DFT results

Cs5Pt4Tl (space group P-42m, #111); r2SCAN; density 5.30 g/cm³; energy above competing phases 429 meV/atom; cohesive energy 2.61 eV/atom
CuGaF6 (space group P21/c, #14); PBE; density 4.17 g/cm³; cohesive energy 3.60 eV/atom
V5F17 (space group C2/m); r2SCAN+U; density 2.43 g/cm³; energy above competing phases 24 meV/atom
LiInSi2Se6 (space group Fdd2, #43); r2SCAN+rVV10; density 4.09 g/cm³; energy above competing phases 61 meV/atom; cohesive energy 3.67 eV/atom